First-principles data

According to PBEsol+D3(BJ), the (100) face of barium thioaluminate (BaAl₂S₄) in #97 (15.3 Å film) has an ionization potential of 6.1 eV.

According to TASK, the (001) face of strontium selenate (SrSeO₄) in #63 (11.3 Å film) has an electron affinity of 1.7 eV.

At the r²SCAN level, cubic Mo₄GaS₈ shows a density of states N(E) averaged over approximately E_F ± 0.4 eV of 0.439 states/eV per atom, a spin polarization ratio near the Fermi energy of -29.15 % and a highest spin moment of any atom of 0.191 Bohr magnetons.

According to MS0, a neutral Y vacancy (6-fold site) in Y4TeSe2 in R-3m (28-atom cell, from the pure elements) (remark: doubtful: it includes the strain energy of another functional's geometry) has an E_form of 0.7 eV.

According to r²SCAN, the point defect Al_{Cu} in infinite-layer SrCuO₂ (25% Al) (remark: doubtful: the average over energy may be far from the value at the Fermi level itself, and can even change the other way) has a density of states N(E) averaged over approximately E_F ± 0.4 eV of 0.128 states/eV per atom.

According to HSE06+D3(BJ), a sheet of SnHgSe2 in R3m (2 layers) (remark: doubtful) has an ionization potential of 4.3 eV.

According to GGA-PBEsol, HfZr4C5 in I4/mmm has a unit-cell parameter a of 3.293 Å and a c-axis lattice parameter of 23.28 Å.

At the GGA-PBEsol level, intermetallic Ba₂MgAu in #160 shows an incompressibility of 15 GPa.

At the r2SCAN+rVV10 level, a freestanding sheet of CoTeMoO₆ in #18 (2 layers) (remark: not the ground state) shows an electron affinity of 4.9 eV.

At the HISS level, the (110) face of intermetallic Ti₅Ru₄Cu in #83 (14.4 Å film) shows a density of states N(E) averaged over approximately E_F ± 0.2 eV of 0.444 states/eV per atom.

At the LDA level, the point defect Zr_{Ti} (site 2 of 2) in titanium gallium carbide (Ti₈GaC₄) in #87 (12.5% Zr) shows a density of states N(E) averaged over approximately E_F ± 0.4 eV of 0.626 states/eV per atom.

At the r²SCAN level, the point defect Fᵢ⁰ in B₄P₃Sb in #38 (64-atom cell, from the pure elements) shows an E_form of 0.7 eV.

At the r²SCAN level, the (110) face of intermetallic Ti₄IrAu in #123 (6.4 Å film) shows a mean nearest-neighbour (NN) spacing of 2.666 Å, a geometric slab thickness excluding atomic radii of 4.416 Å and a shortest interatomic distance of 2.576 Å.

At the LDA level, Lu substituting for Ba (site 3 of 3) in Ba4Ta2O9 in P63/m (1 in 8) shows a net μ_spin per cell of 1 Bohr magnetons and a highest spin moment of any atom of 0.319 Bohr magnetons.

According to PET-OMat-S (machine-learned potential), the point defect Ni_{Ag}⁰ in intermetallic NiAgAl₂ in #123 (32-atom cell, from the pure elements) has an E_form of -0.7 eV.

At the GGA-PBEsol level, the point defect Hf_{Zr} in intermetallic MgZrPd in #157 (1 in 9) shows a density of states N(E) averaged over approximately E_F ± 0.4 eV of 0.849 states/eV per atom.

At the HISS+SOC level, the (11-20) surface of Cd3S2Te in P3m1 (4.3 Å film) shows an electron affinity of 3.3 eV.

According to r²SCAN, the (112̄0) face of lanthanum iridium germanide (LaIrGe) in #194 (4.3 Å film) (remark: doubtful) has a work function φ of 3.3 eV.

At the MACE-MPA-0 (machine-learned potential) level, the point defect Ru_{Si} in zinc-blende SiGe (1 in 16) shows a ΔE_sub of 1.9 eV.

According to HSE06, iron bismuth oxide (FeBiO₄) in #109 has a theoretical energy gap of 0.0 eV.

According to PET-OMat-S (machine-learned potential), intermetallic MgZnIn in #187 has an incompressibility of 50 GPa.

According to r2SCAN+D4, Ga6Al15Si2P19 in P1 (far pair) (remark: doubtful: the moment doesn't fit the electron count, so bands are partly filled on this k-mesh) has a theoretical maximum gap around the Fermi energy of 1.308 eV and a theoretical HOMO-LUMO energy gap ΔE_HL of 0.000 eV.

At the HSE06 level, the point defect Hᵢ⁰ in niobium tungsten molybdenum carbide (NbWMo₂C₂) in #4 (24-atom cell, from the pure elements) (remark: doubtful: it includes the strain energy of another functional's geometry) shows an E_form of 0.1 eV.

According to CAM-B3LYP, CrPO₄F in #15 has a theoretical HOMO-LUMO energy gap ΔE_HL of 4.663 eV and a highest spin moment of any atom of 1.789 Bohr magnetons.